{"compound": "Sn₂Pu", "space_group": "P6/mmm, hexagonal", "method": "r2SCAN-L", "average DOS within approximately ±0.4 eV of the Fermi level [states/eV per atom]": 1.573, "near-EF spin polarization [%]": 59.48, "largest local magnetic moment (spin contribution) [μ_B]": 5.524}
{"compound": "TaZrSTe₃", "space_group": "P3m1, trigonal", "method": "DFT (LDA)", "remark": "doubtful: it includes the strain energy of another functional's geometry", "ΔEf [eV/atom]": -0.80}
{"compound": "InAg₃", "space_group": "I4/mmm, tetragonal", "method": "DFT-r2SCAN", "average DOS within approximately ±0.4 eV of the Fermi level [states/eV per atom]": 0.276}
{"compound": "Hf3Zr3Ru4Ir2", "space_group": "Pmma", "system": "2 + 2 superlattice", "method": "DFT-PBEsol", "ΔEf [eV/atom]": -0.74}
{"compound": "RuCs₂I₆", "space_group": "Fm3̄m, cubic", "method": "DFT-PBEsol", "density [g/cm^3]": 5.379, "mean nearest-neighbour distance [Å]": 2.964, "unit-cell parameter a [Å]": 11.17, "mean bond length at the Cs site for 12-fold coordination [Å]": 3.950}
{"compound": "ordered Zr₀.₅Ti₀.₅S", "space_group": "Pmma, orthorhombic", "system": "1 + 1 superlattice", "method": "DFT-r2SCAN", "mean bond length at the Zr site for 6-fold coordination [Å]": 2.603}
{"compound": "AlMnV₂", "space_group": "P4₂/mmc, tetragonal", "method": "DFT-r2SCAN", "ΔEf [eV/atom]": -0.13}
{"compound": "GaAlZn₂Y", "space_group": "P4/nmm, tetragonal", "system": "1 + 1 superlattice", "method": "PET-MAD-S 1.6 (machine-learned potential)", "Voigt–Reuss–Hill shear modulus [GPa]": 49.72, "aggregate Young's modulus Y (VRH) [GPa]": 124.5, "elastic tensor component C11 [GPa]": 146.3, "elastic tensor component C12 [GPa]": 45.61, "elastic tensor component C13 [GPa]": 56.74, "elastic tensor component C33 [GPa]": 142.3}